Calculated properties

crystal; symmetry; case; theory; minimum optical phonon frequency ω_min at the Γ point (imaginary modes negative) [cm^-1]
γ′-Ni3Al; Pm-3m; -0.8% biaxial strain in the (001) plane; DFT-HSE06; 215.4
LaGaAl; No. 194; -; DFT-HSE06; 59.22